Computed values

crystal  symmetry  method  remark  calculated band gap [eV]
yttrium tin sulfide Y5SnS5  C2/m, #12  r2SCAN+rVV10  -  0.0
CsGd2F7  Cmmm  HSE06  -  8.6
CdZnSi2P4  I-4, #82  HSE06  -  2.1
thallium copper zirconium sulfide Tl2Cu2Zr3S8  C2/m, #12  HSE06  -  1.6
MnRh2As  Immm  r2SCAN  -  0.0
cobalt osmium fluoride CoOs2F12  P-1, #2  r2SCAN+U+rVV10  -  2.0
CaNiPN  P4/nmm, #129  r2SCAN  -  0.0
CaPbCdO2Cl2  Cm, #8  HSE06  -  4.0
calcium cadmium chloride CaCdCl4  P2/m, #10  HSE06  -  5.3
AuCOCl  Cmcm, #63  r2SCAN+rVV10  -  2.6
thulium cobalt germanide Tm3Co2Ge4  C2/m, #12  r2SCAN  4f levels left out  0.0
Y5RhAu4  P4/mmm  r2SCAN  -  0.0